DFT results

| Crystal | System | Method | Remark | Result |
|---|---|---|---|---|
| the reaction SiOC(CH3)(CHC(CH3)(O))* → acac* + Si* on Ir(111) | acac: acetylacetonate | rev-vdW-DF2 | not checked against measurements | energy of reaction with all species adsorbed separately 0.27 eV |
| the reaction Ta(CH2)* → Ta* + CH2* on Si-terminated TaSi2(10-12) | - | rev-vdW-DF2 | this method puts whole depositions too far uphill; the surface itself rearranges | energy of reaction with all species adsorbed separately 0.31 eV |
| the reaction SiI3* → SiI2* + I* on Cu(111) | - | r2SCAN+rVV10//rev-vdW-DF2 | not checked against measurements | energy of reaction with all species adsorbed separately -0.58 eV |
| the reaction CH3N(C)CH3* + O* → CH3N(C)CH2* + OH* on Ru(0001) | - | RPBE//rev-vdW-DF2 | not checked against measurements | energy of reaction with all species adsorbed separately 0.84 eV |
| reaction Ti(N(CH3)2)(Cp)* → Ti(Cp)* + N(CH3)2* on Si/Ti-terminated C54-TiSi2(131) (axes a < b < c) | - | rev-vdW-DF2 | this method puts whole depositions too far uphill | energy of reaction with all species adsorbed separately 0.88 eV |
| clean (100) surface of TiN | reaction RuO4 → RuO3* + O* at a full inhibitor layer of 1,2,4-triazole (bound by triazole → C2H2N3* + ½ H2; 5.6 per nm²), 1.78 nm² supercell | r2SCAN+rVV10 | not checked against measurements | ΔE, separated reactants → adsorbed products -2.01 eV |
| amorphous HfO2 with 6.7 OH per nm² | reaction [C11H19O2]* + HfCp(NMe2)3 → NMe2* + [C11H19O2]Hf(C5H5)(NMe2)2* (HfCp(NMe2)3 = (cyclopentadienyl)tris(dimethylamido)hafnium) at a full inhibitor layer of 2,2,6,6-tetramethyl-3,5-heptanedione (enol) (bound by Hthd + OH* → C11H19O2* + H2O; 1.7 per nm²), less one molecule per cell,, 1.19 nm² cell | HSE06-D3(BJ)//r2SCAN+rVV10 | not checked against measurements; a product has no bond to the surface, and might desorb; one patch of a glass that a learned potential made | ΔE, separated reactants → adsorbed products -0.77 eV |
| Si(111), with one H on each top Si atom | etch step (*Si)3SiF + H2O2(g) → (*Si)2SiF(OH) + *Si(OH) (H2O2 breaking the Si-Si back bond), 1.15 nm² cell | ωB97M-V//r2SCAN+rVV10 | not checked against measurements | reaction energy from the separated reactants to the product -3.92 eV |
| *MoO(C2H5)Cl3 → *MoO(C2H4)Cl3 + *H over Mo(110) | - | r2SCAN+rVV10//rev-vdW-DF2 | this method puts whole depositions too far uphill | energy of reaction with all species adsorbed separately -1.02 eV |
| densified amorphous SiO2 | reaction Si-O + HF → Si-F + H-O of one molecule with one Si-O bond, at one 1.65 Å bond picked for a low transition state, with the attacked Si bonded to 4 O, and the leaving O to 2 Si at an angle of 123° to the bond | r2SCAN on r2SCAN+rVV10 geometries | the same calculation in r2SCAN+rVV10 missed its lab check on reaction energies; the glass is a bond-switching model | ΔEr with respect to the isolated gas molecule and the empty glass host (exothermic if < 0) -1.07 eV |
| elementary step NH3(ads) + I(ads) → NH2(ads) + HI(ads) on θ-CuAl2(001) with Al termination | - | r2SCAN+rVV10//rev-vdW-DF2 | not checked against measurements | energy of reaction with all species adsorbed separately 1.09 eV |
| the reaction CH2NH2* → CH2* + NH2* on Al/Ni-terminated NiAl(110) | - | r2SCAN+rVV10//rev-vdW-DF2 | not checked against measurements | energy of reaction with all species adsorbed separately 0.11 eV |
| a-Al2O3 with an OH site density of 7.2 sites/nm² | reaction O-H* + Ti(NMe2)4 → O-Ti(NMe2)3* + HNMe2 (Ti(NMe2)4 = tetrakis(dimethylamido)titanium), 1.11 nm² supercell | optB88-vdW//r2SCAN+rVV10 | not checked against measurements; one patch of a glass that a learned potential made; the slab has a lower form | energy of the separated products relative to the separated reactants, with surface annealing -2.16 eV |
| the reaction Mo(CO)6* → Mo(CO)5* + CO* on Si-terminated tetragonal MoSi2(112) precovered with 2.4 Cl per nm² | 1.65 nm² cell | optB88-vdW//rev-vdW-DF2 | this method puts whole depositions too far uphill | energy of reaction with all species adsorbed separately -0.58 eV |
| CH2C(CH2)NCH(ads) → CH2C(CH2)N(ads) + CH(ads) on CoSi2(111) with Si termination | - | r2SCAN+rVV10//rev-vdW-DF2 | not checked against measurements | energy of reaction with all species adsorbed separately 0.08 eV |
| Al(CH3)Br2(ads) → AlBr2(ads) + CH3(ads) on Al3Ta(110) with Al termination | - | rev-vdW-DF2 | this method puts whole depositions too far uphill | energy of reaction with all species adsorbed separately 0.57 eV |
| CH3CH(CH3)NC(CH2)NC(CH3)CH3* dissociation to CH3CH(CH2)NC(CH2)NC(CH3)CH3* + H* on the NiSi(111) surface exposing both Ni and Si | - | rev-vdW-DF2 | not checked against measurements; the surface itself rearranges | energy of reaction with all species adsorbed separately -0.78 eV |
| a-Zr2Al2O7 | reaction Al-O + NH3 → Al-NH2 + H-O of one molecule with one Al-O bond, for one 1.83 Å Al–O bond chosen for a low-energy transition state, attacked Al bonded to 5 O, leaving O bonded to 2 Al and 1 Zr at 111° and 127° to that bond | PBE0-D3(BJ) on r2SCAN+rVV10 geometries | the same calculation in r2SCAN+rVV10 missed its lab check on reaction energies; a learned potential made the glass; other bonds change too; the search is unsure in glasses with a metal; the attacked bond doesn't fully break | ΔEr with respect to the isolated gas molecule and the empty glass host (exothermic if < 0) 0.34 eV |
| the reaction NH* + O* → OH* + N* on Si-terminated Mo5Si3(110) | - | rev-vdW-DF2 | not checked against measurements | energy of reaction with all species adsorbed separately 0.95 eV |
| Al(CH3CH(CH2)CH3)Cl* → Al(CH3CH(CH2)CH3)* + Cl* on the Al/Sc-terminated Al3Sc(111) surface | - | RPBE//rev-vdW-DF2 | this method puts whole depositions too far uphill | energy of reaction with all species adsorbed separately 0.06 eV |
| SiH3SiH(ads) → SiH3(ads) + SiH(ads) on Mo3Si(110) with Si termination | - | RPBE//rev-vdW-DF2 | not checked against measurements; an adsorbate has partly split | energy of reaction with all species adsorbed separately -0.05 eV |
| elementary step CCHCHCHC* + * → CHCHC* + CHC* on Rh(211) | - | r2SCAN+rVV10//rev-vdW-DF2 | not checked against measurements; the slab's lower magnetic state isn't used | energy of reaction with all species adsorbed separately -0.24 eV |
| Cl-passivated Ge(001)-(2×1) | reaction SiCl2(g) + Cl* → SiCl3* (insertion in a surface bond) at a surface Sn atom next to Ge, 2.56 nm² surface cell | r2SCAN+rVV10 | not checked against measurements | reaction energy relative to the separated reactants -2.20 eV |
| amorphous Si2N2O substrate exposing 1.7 NH2, 3.4 OH and 3.4 NH sites per square nanometer | reaction N-H* + SiH4 → N-SiH3* + H2, 1.18 nm² supercell | optB88-vdW//r2SCAN+rVV10 | not checked against measurements; its edge-sharing tetrahedra may be unusually reactive; one patch of a glass that a learned potential made; the slab has a lower form | ΔE, separated reactants → adsorbed products -0.56 eV; reaction energy from the separated reactants to the separated products -0.50 eV; gaseous product desorption energy 0.06 eV |